Computed values

With ωB97M-V//r2SCAN+rVV10, we obtain for the reaction Zr* + 4 F* + 3 Hacnac(g) → ZrF(acnac)3(g) + 3 HF(g) (acnac = 4-iminopent-2-en-2-olate) at the added Zr atom (originally bonded to 6 F) on β-ZrF$_{4}$(100) + 1 ZrF$_{4}$ unit (in-plane supercell area: 1.54 nm2) (remark: r2SCAN+rVV10 missed its lab check on which materials etch) an overall reaction energy per atom removed of 2.29 eV.
With rev-vdW-DF2//r2SCAN+rVV10, we obtain for the reaction Cu* + 2 Cl* + Hdmae(g) → Cu vacancy + CuCl(dmae)(g) + HCl(g) (dmae = 2-dimethylaminoethoxide) at a top Cu atom (originally bonded to 4 Cl) on CuCl$_{2}$(001) slab (in-plane supercell area: 1.67 nm2) (remark: r2SCAN+rVV10 missed its lab check on which materials etch; a lower magnetic state may exist; its electronic state is in doubt) an overall reaction energy per atom removed of 2.65 eV.
Calculations on the etch reaction 1/2 Y2O3(s) + 3 HCl(g) + PEt3(g) → YCl3(PEt3)(g) + 1.5 H2O(g) of Y$_{2}$O$_{3}$ (bulk) (Ia-3) with HSE06-D3(BJ)//r2SCAN+rVV10 (remark: only r2SCAN+rVV10 has a lab check's verdict) yield an overall reaction energy per atom removed of -0.45 eV.
With ωB97M-V//r2SCAN+rVV10, we obtain for the reaction Sc* + 3 F* + 2 pyridine(g) → Sc vacancy + ScF3(py)2(g) (py = pyridine) at a top Sc atom (originally bonded to 6 F) on ScF$_{3}$(100) (6-fold coordinated site) (in-plane supercell area: 1.62 nm2) (remark: not checked against measurements; includes a rearrangement of the surface; the vacancy's form may be peculiar to r2SCAN+rVV10) an overall reaction energy per atom removed of 1.91 eV.
With RPBE//r2SCAN+rVV10, we obtain for the reaction Al* + 3 F* + 3 iPrOH(g) → Al vacancy + Al(OiPr)3(g) + 3 HF(g) at a top Al atom (originally bonded to 5 F) on 5-fold site of α-AlF$_{3}$(01$\bar{1}$2) (in-plane supercell area: 1.92 nm2) (remark: r2SCAN+rVV10 missed its lab check on which materials etch) an overall reaction energy per atom removed of 4.99 eV.
Calculations on the reaction Mg* + 2 F* + 2 CH3OH(g) → Mg vacancy + Mg(OCH3)2(g) + 2 HF(g) at a top Mg atom (originally bonded to 5 F) on MgF2(110) (1.58 nm² cell) with rev-vdW-DF2//r2SCAN+rVV10 (remark: r2SCAN+rVV10 missed its lab check on which materials etch) yield an overall reaction energy per atom removed of 6.78 eV.
With HSE06-D3(BJ)//r2SCAN+rVV10, we obtain for the etch reaction GaF3(s) + 2 Hdmae(g) → GaF(dmae)2(g) + 2 HF(g) (dmae = 2-dimethylaminoethoxide) of bulk GaF3 (R-3c) (remark: only r2SCAN+rVV10 has a lab check's verdict) an overall reaction energy per atom removed of 1.25 eV.
With ωB97M-V//r2SCAN+rVV10, we obtain for the etch reaction CuCl(s) + PMe3(g) → CuCl(PMe3)(g) of CuCl (bulk) (F-43m) (remark: only r2SCAN+rVV10 has a lab check's verdict) an overall reaction energy per atom removed of 0.12 eV.
With rev-vdW-DF2//r2SCAN+rVV10, we obtain for the reaction Ba* + 2 F* + pyridine(g) → Ba vacancy + BaF2(py)(g) (py = pyridine) at a top Ba atom (originally bonded to 7 F) on BaF$_{2}$(111) slab (in-plane supercell area: 1.48 nm2) (remark: not checked against measurements) an overall reaction energy per atom removed of 4.79 eV.
Calculations on the reaction Hf* + 4 F* + 4 SiI4(g) → HfI4(g) + 4 SiFI3(g) at the added Hf atom (originally bonded to 6 F) on HfF4(100) with one added HfF4 unit (1.52 nm² cell) with rev-vdW-DF2//r2SCAN+rVV10 (remark: r2SCAN+rVV10 missed its lab check on which materials etch) yield an overall reaction energy per atom removed of 0.81 eV.
With RPBE//r2SCAN+rVV10, we obtain for the etch reaction CuO(s) + 2 HCl(g) + NH3(g) → CuCl2(NH3)(g) + H2O(g) of CuO (bulk) (P21/c) (remark: only r2SCAN+rVV10 has a lab check's verdict; r2SCAN+rVV10 distorts this crystal's cell) an overall reaction energy per atom removed of -1.34 eV.
With RPBE//r2SCAN+rVV10, we obtain for the reaction Zr* + 4 F* + 2 Htfac(g) → Zr vacancy + ZrF2(tfac)2(g) + 2 HF(g) (tfac = trifluoroacetylacetonate) at a top Zr atom (originally bonded to 6 F; already out on the surface, 6.4 Å from its lattice site) on fluorinated monoclinic ZrO2(-111), with 18.0 F per nm² (in a rebuilt form of the surface, 1.33 nm² cell) (remark: r2SCAN+rVV10 missed its lab check on which materials etch; the surface has many rebuilt forms, and lower ones may exist; the surface is metastable, as it has a lower form) an overall reaction energy per atom removed of 1.34 eV.
Calculations on the reaction In* + 3 F* + CH3COOH(g) → In vacancy + InF2(CH3COO)(g) + HF(g) at a top In atom (originally bonded to 3 O and 3 F) on F-covered bixbyite In$_{2}$O$_{3}$(111) with 3.4 F atoms per nm² (in-plane supercell area: 1.78 nm2) with ωB97M-V//r2SCAN+rVV10 (remark: r2SCAN+rVV10 missed its lab check on which materials etch) yield an overall reaction energy per atom removed of 5.99 eV.
Calculations on the reaction Sn* + 4 F* + 2 THF(g) → Sn vacancy + SnF4(THF)2(g) at a top Sn atom (originally bonded to 5 O and 1 F) on rutile SnO$_{2}$(110) fluorinated to a coverage of 9.3 F atoms/nm² (in-plane supercell area: 1.29 nm2) with ωB97M-V//r2SCAN+rVV10 (remark: not checked against measurements; sensitive to the slab's thickness) yield an overall reaction energy per atom removed of 3.84 eV.
Calculations on the etch reaction CaF2(s) + C2H6(g) → CaF(C2H5)(g) + HF(g) of bulk CaF2 (Fm-3m) with HSE06-D3(BJ)//r2SCAN+rVV10 (remark: only r2SCAN+rVV10 has a lab check's verdict) yield an overall reaction energy per atom removed of 7.39 eV.
With r2SCAN+rVV10, we obtain for the etch reaction LaF3(s) + 3 Htfac(g) → La(tfac)3(g) + 3 HF(g) (tfac = trifluoroacetylacetonate) of LaF$_{3}$ (bulk) (P-3c1) an overall reaction energy per atom removed of 3.71 eV.
With HSE06-D3(BJ)//r2SCAN+rVV10, we obtain for the reaction Fe* + 3 F* + HCl(g) → Fe vacancy + FeF2Cl(g) + HF(g) at a top Fe atom (originally bonded to 5 F) on FeF3(01-12) at its fivefold site (1.33 nm² cell) (remark: r2SCAN+rVV10 missed its lab check on which materials etch) an overall reaction energy per atom removed of 4.06 eV.
With HSE06-D3(BJ)//r2SCAN+rVV10, we obtain for the reaction Cr* + 3 F* + 2 Hacac(g) → Cr vacancy + CrF(acac)2(g) + 2 HF(g) at a top Cr atom (originally bonded to 5 F) on fivefold site of CrF$_{3}$(01$\bar{1}$2) (in-plane supercell area: 1.27 nm2) (remark: r2SCAN+rVV10 missed its lab check on which materials etch; includes a rearrangement of the surface) an overall reaction energy per atom removed of 4.37 eV.
Calculations on the reaction Al* + 3 F* + en(g) → Al vacancy + AlF3(en)(g) (en = ethylenediamine) at a top Al atom (originally bonded to 3 F and 3 O) on α-Al$_{2}$O$_{3}$(0001) slab with a fluorinated surface holding 10.2 F per nm² (1.37 nm² cell of a rebuilt version of the surface) with HSE06-D3(BJ)//r2SCAN+rVV10 (remark: not checked against measurements; the surface has many rebuilt forms, and lower ones may exist) yield an overall reaction energy per atom removed of 2.47 eV.
Calculations on the reaction Zn* + 2 F* + en(g) → Zn vacancy + ZnF2(en)(g) (en = ethylenediamine) at a top Zn atom (originally bonded to 5 F) on ZnF2(110) (1.65 nm² cell) with r2SCAN+rVV10 (remark: not checked against measurements) yield an overall reaction energy per atom removed of 2.31 eV.
With HSE06-D3(BJ)//r2SCAN+rVV10, we obtain for the reaction La* + 3 Cl* + 2 H2O(g) → La vacancy + LaCl(OH)2(g) + 2 HCl(g) at a top La atom (originally bonded to 8 Cl) on LaCl3(10-10) (1.96 nm² cell) (remark: r2SCAN+rVV10 missed its lab check on which materials etch) an overall reaction energy per atom removed of 6.38 eV.
With RPBE//r2SCAN+rVV10, we obtain for the reaction Hf* + 4 Cl* + 4 iPrOH(g) → Hf vacancy + Hf(OiPr)4(g) + 4 HCl(g) at a top Hf atom (originally bonded to 4 O and 3 Cl) on Cl-terminated ($\bar{1}$11) surface of monoclinic HfO$_{2}$ with 9.2 Cl atoms per nm² (in-plane supercell area: 1.31 nm2) (remark: r2SCAN+rVV10 missed its lab check on which materials etch; includes the strain of a crowded layer; may include a rearrangement of the surface) an overall reaction energy per atom removed of -1.12 eV.
Calculations on the etch reaction CaO(s) + 2 HCOOH(g) → Ca(HCOO)2(g) + H2O(g) of CaO (bulk) (Fm-3m) with RPBE//r2SCAN+rVV10 (remark: only r2SCAN+rVV10 has a lab check's verdict) yield an overall reaction energy per atom removed of -0.13 eV.
Calculations on the etch reaction LiF(s) + Hacnac(g) → Li(acnac)(g) + HF(g) (acnac = 4-iminopent-2-en-2-olate) of LiF (bulk) (Fm-3m) with rev-vdW-DF2//r2SCAN+rVV10 (remark: only r2SCAN+rVV10 has a lab check's verdict) yield an overall reaction energy per atom removed of 2.50 eV.